Q: What does r2SCAN give for HfCr3C2N2 (space group #166) (remark: not the ground state; doubtful)?
A: The elastic stiffness coefficient c44 is 147.6 GPa, the νH is 0.230, the longitudinal sound velocity vl (polycrystalline) is 7.427 km/s, the isotropic aggregate VS is 4.396 km/s and the ΘD (elastic) is 675.5 K.

Task: estimate the EAM (force field) result for ZrFeNi6 (space group #123).
Answer: elastic stiffness coefficient c44 104.6 GPa, νH 0.329, longitudinal sound velocity vl (polycrystalline) 5.274 km/s, isotropic aggregate VS 2.661 km/s and ΘD (elastic) 390.8 K

Q: What does SevenNet-l3i5 (machine-learned potential) give for Ba2Cd2Sb2O (space group #139)?
A: The elastic stiffness coefficient c44 is 8.87 GPa and the νH is 0.407.

Task: estimate the PET-MAD-S 1.6 (machine-learned potential) result for SbGa4NAs4 (space group #160).
Answer: elastic stiffness coefficient c44 29.36 GPa, νH 0.295, longitudinal sound velocity vl (polycrystalline) 4.464 km/s, isotropic aggregate VS 2.406 km/s and ΘD (elastic) 286.5 K

Task: estimate the PBEsol result for Ca5PdCd4 (space group #123).
Answer: elastic stiffness coefficient c44 24.79 GPa, νH 0.327, longitudinal sound velocity vl (polycrystalline) 3.498 km/s, isotropic aggregate VS 1.772 km/s and ΘD (elastic) 201.0 K

Q: What does MACE-MPA-0 (machine-learned potential) give for Rb2PdNiH6 (space group #164)?
A: The elastic stiffness coefficient c44 is 6.43 GPa, the νH is 0.291, the longitudinal sound velocity vl (polycrystalline) is 3.502 km/s, the isotropic aggregate VS is 1.900 km/s and the ΘD (elastic) is 256.4 K.

Task: estimate the PET-MAD-S 1.6 (machine-learned potential) result for NbAuMg (space group #194).
Answer: elastic stiffness coefficient c44 32.80 GPa, νH 0.324, longitudinal sound velocity vl (polycrystalline) 4.211 km/s, isotropic aggregate VS 2.149 km/s and ΘD (elastic) 275.5 K

Q: What does PET-OMAD-S (machine-learned potential) give for Pb3GeSe4 (space group #166)?
A: The elastic stiffness coefficient c44 is 44.71 GPa, the νH is 0.293, the longitudinal sound velocity vl (polycrystalline) is 3.272 km/s, the isotropic aggregate VS is 1.772 km/s and the ΘD (elastic) is 197.2 K.

Task: estimate the MACE-MPA-0 (machine-learned potential) result for ordered Si0.5Sn0.5 (space group #186).
Answer: elastic stiffness coefficient c44 24.08 GPa, νH 0.330, theoretical Vickers hardness (Hv, empirical model) 3.968 GPa, longitudinal sound velocity vl (polycrystalline) 4.820 km/s, isotropic aggregate VS 2.427 km/s and ΘD (elastic) 269.0 K

Task: estimate the PET-OMat-S (machine-learned potential) result for Ti2Co2Ag (space group #127) (lattice parameters set to Hf2Co2Ag values).
Answer: elastic stiffness coefficient c44 30.67 GPa, νH 0.322, longitudinal sound velocity vl (polycrystalline) 4.114 km/s, isotropic aggregate VS 2.107 km/s and ΘD (elastic) 278.1 K

Task: estimate the PET-OMat-S (machine-learned potential) result for Hf4MgC2As (space group #187).
Answer: elastic stiffness coefficient c44 48.53 GPa, νH 0.264, longitudinal sound velocity vl (polycrystalline) 4.543 km/s, isotropic aggregate VS 2.573 km/s and ΘD (elastic) 330.5 K

Q: What does PET-OMat-S (machine-learned potential) give for Cu6AlGe (space group #123)?
A: The elastic stiffness coefficient c44 is 57.64 GPa, the νH is 0.363, the longitudinal sound velocity vl (polycrystalline) is 4.693 km/s, the isotropic aggregate VS is 2.178 km/s and the ΘD (elastic) is 314.0 K.